First-principles data

[r²SCAN] HfO2: polar orthorhombic HfO2 with 1 O, 1 Zr and 1 H added, and 1 Hf removed, in charge state −2, structure 8f6918: energy relative to the initial configuration = 0.08 eV
[PBEsol] Al2O3: α-Al2O3 with 1 C and 1 N added, and 1 Al and 2 O removed, structure f437fa: energy relative to the initial configuration = -0.46 eV
[PBEsol] Ru: the Ru(0001) surface with 3 N and 2 H added, structure b0625f: energy relative to the initial configuration = -1.11 eV
[PBEsol] Si: silicon with 1 Al and 1 F added, in charge state +1, structure dd8a9e: energy relative to the initial configuration = 0.18 eV